Simulation summary

We ran r2SCAN+rVV10 on SiSe (space group Cmc21) and found that its lattice thermal conductivity in r2SCAN with dispersion forces at 300 K in the best direction is 17.0 W/(m K).
We ran r2SCAN on BeLiAs (space group P4/nmm) and found that its lattice thermal conductivity in r2SCAN with dispersion forces at 300 K in the best direction is 9.97 W/(m K).
When Ge<sub>2</sub>S<sub>3</sub> (space group C2/m) (temperature: 300) is calculated with r2SCAN+rVV10, the lattice thermal conductivity in r2SCAN with dispersion forces at 300 K in the best direction is 2.8 W/(m K), the mean lattice thermal conductivity with one isotope of each element at 300 K by the Boltzmann equation in r2SCAN is 1.96 W/(m K), the share of the heat-carrying phonons' scattering that is by four-phonon collisions at 300 K by the Boltzmann equation in r2SCAN is 24.1 %, the free path beyond which half of the heat is carried at 300 K by the Boltzmann equation in r2SCAN is 9.8 nm, the lattice thermal conductivity along a at 300 K by the Boltzmann equation in r2SCAN is 2.24 W/(m K) and the lattice thermal conductivity along b at 300 K by the Boltzmann equation in r2SCAN is 2.82 W/(m K).
When InSbS<sub>4</sub> (space group P2/m) is calculated with r2SCAN+rVV10, the lattice thermal conductivity in r2SCAN with dispersion forces at 300 K in the best direction is 11.5 W/(m K).
When Ge<sub>2</sub>Te<sub>3</sub> (space group C2) (temperature: 300) is calculated with r2SCAN+D4, the lattice thermal conductivity in r2SCAN with dispersion forces at 300 K in the best direction is 0.60 W/(m K), the mean lattice thermal conductivity with one isotope of each element at 300 K by the Boltzmann equation in r2SCAN is 0.48 W/(m K), the share of the heat-carrying phonons' scattering that is by four-phonon collisions at 300 K by the Boltzmann equation in r2SCAN is 26.0 %, the free path beyond which half of the heat is carried at 300 K by the Boltzmann equation in r2SCAN is 26.7 nm, the lattice thermal conductivity along a at 300 K by the Boltzmann equation in r2SCAN is 0.54 W/(m K) and the lattice thermal conductivity along b at 300 K by the Boltzmann equation in r2SCAN is 0.57 W/(m K).
When LuSbS<sub>3</sub> (space group P2<sub>1</sub>/m) is calculated with r2SCAN+D4, the lattice thermal conductivity in r2SCAN with dispersion forces at 300 K in the best direction is 7.7 W/(m K).
When Te<sub>4</sub>O<sub>9</sub> (space group R-3) is calculated with r2SCAN+rVV10, the lattice thermal conductivity in r2SCAN with dispersion forces at 300 K in the best direction is 3.6 W/(m K).
When alpha-GeSe (space group Pnma) is calculated with r2SCAN+rVV10, the lattice thermal conductivity in r2SCAN with dispersion forces at 300 K in the best direction is 9.0 W/(m K).
When GeAs2 (space group Pbam) is calculated with r2SCAN+D4, the lattice thermal conductivity in r2SCAN with dispersion forces at 300 K in the best direction is 30.2 W/(m K).
We ran r2SCAN+rVV10 on Al<sub>2</sub>MgS<sub>4</sub> (space group P-3m1) and found that its lattice thermal conductivity in r2SCAN with dispersion forces at 300 K in the best direction is 26.6 W/(m K).
When NiNdCl (space group P-3m1) is calculated with r2SCAN+rVV10, the lattice thermal conductivity in r2SCAN with dispersion forces at 300 K in the best direction is 6.1 W/(m K).
When GaS<sub>2</sub> (space group P-1) is calculated with r2SCAN+D4, the lattice thermal conductivity in r2SCAN with dispersion forces at 300 K in the best direction is 11.6 W/(m K).
When MoO3-II (space group P21/m) is calculated with r2SCAN+D4, the lattice thermal conductivity in r2SCAN with dispersion forces at 300 K in the best direction is 12.7 W/(m K).
When IO<sub>3</sub> (space group P-1) is calculated with r2SCAN+D4, the lattice thermal conductivity in r2SCAN with dispersion forces at 300 K in the best direction is 4.9 W/(m K).
We ran r2SCAN+rVV10 on SiS (space group Cmc21) and found that its lattice thermal conductivity in r2SCAN with dispersion forces at 300 K in the best direction is 21.3 W/(m K).
We ran r2SCAN+rVV10 on rhombohedral Sb2Te3 (space group R-3m) and found that its lattice thermal conductivity in r2SCAN with dispersion forces at 300 K in the best direction is 2.0 W/(m K).